DFT results

Task: estimate the one-shot HSE06 on r²SCAN+rVV10 orbitals and geometries result for a slab model of the orthorhombic Pca21 ZrO2 (010) surface (free-standing, 4 cation layers) (polar c axis, coverage of 2 H2O per 27 Å² on each face) (remark: this method missed its lab check; it may have no barrier to the lower form; sensitive to the arrangement of H; only metastable; the k-mesh can miss a band edge).
Answer: ionisation potential from the bulk valence band maximum averaged over the two faces 7.95 eV

Task: estimate the one-shot HSE06 on r²SCAN+rVV10 orbitals and geometries result for a slab model of the orthorhombic Pca21 Hf0.5Zr0.5O2 (011) surface (free-standing, 8 cation layers) (polar axis along c, alternating Hf and Zr planes, 1 NH2⁻ adsorbed on the positive surface and 1 H⁺ on the negative surface per 37 Å² cell) (remark: this method missed its lab check; sensitive to the arrangement of H; the k-mesh can miss a band edge).
Answer: ionisation energy I from bulk Ev at the surface with positive bound charge 7.84 eV and ionization energy from the bulk VBM at the negative polar surface 6.91 eV

Q: What does one-shot HSE06 on r²SCAN+rVV10 orbitals and geometries give for a free-standing (211) film of 5 cation layers cut from antipolar orthorhombic (Pbca) HfO2 (indexed on a 10.0 × 5.2 × 5.0 Å cell, with 4 H2O taken up on each face per 89 Å² cell) (remark: not checked against measurements; sensitive to the arrangement of H; the k-mesh can miss a band edge)?
A: The higher of the two faces' vacuum levels minus the valence band edge energy is 7.41 eV, the ionization energy (IE) on the side with the lower vacuum energy is 7.20 eV, the χ (face with higher E_vac) is 1.38 eV, the χ (surface with lower E_vac) is 1.17 eV and the calculated band gap (counting any surface states) is 6.0 eV.

Q: What does r²SCAN+rVV10 give for a free-standing (0001) film of 8 cation layers cut from α (corundum, R-3c) Al2O3 (indexed on a 4.8 × 4.8 × 13.0 Å cell, bare) (remark: not checked against measurements; the k-mesh can miss a band edge)?
A: The ionisation energy I (mean of top and bottom faces) is 6.66 eV, the electron affinity averaged over both surfaces is 1.24 eV and the calculated band gap (counting any surface states) is 5.4 eV.